## gas-phase abstraction Sc(Me-amd)3 + H → Sc(CH3NC(CH2)NCH3)(Me-amd)2 + H2, Me-amd: N,N'-dimethylacetamidinate
transition-state theory with Eckart tunneling on PBE0-D3(BJ)//ωB97X-D3(BJ) results
remark: not checked against measurements
log10 of the rate constant in cm³ molecule⁻¹ s⁻¹ (100 °C, high-pressure limit): -13.3
log10 of the rate constant in cm³ molecule⁻¹ s⁻¹ (200 °C, high-pressure limit): -12.8
log10 of the rate constant in cm³ molecule⁻¹ s⁻¹ (300 °C, high-pressure limit): -12.4
log10 of the rate constant in cm³ molecule⁻¹ s⁻¹ (400 °C, high-pressure limit): -12.1

## pristine Si0.5Ge0.5(100) with buckled dimers in a p(2×2) arrangement, C atom (bonded to 2 H, C and S) of intact adsorbed EtSH, surface coverage 0.82 nm⁻²
HSE06 ΔSCF on r2SCAN+rVV10 geometries results
remark: its lab check passed, but had no case like this; one random arrangement of the alloy; less sure, as electrons probably drifted into a level that the hole pulls down
core-level C 1s binding energy (from the vacuum level of the adsorbate-free surface, calibrated to one measured line): 290.72 eV